First-principles data

1. CaInVF6 (P312): HSEsol hole effective mass (harmonic mean over directions) 2.002 m0, Hill-averaged shear modulus G_H 9.94 GPa, Young's modulus (Voigt–Reuss–Hill average) 27.08 GPa, stiffness matrix element C11 67.01 GPa, stiffness matrix element C12 45.94 GPa, stiffness matrix element C13 21.41 GPa
2. LaLuCu2O2Se2 (No. 99): r2SCAN hole effective mass (harmonic mean over directions) 0.620 m0
3. FrLiHgTeSe (C2221): vdW-DF-cx hole effective mass (harmonic mean over directions) 0.307 m0
4. Al2Ga2SnAs2Se (No. 5): TM (remark: doubtful) hole effective mass (harmonic mean over directions) 0.466 m0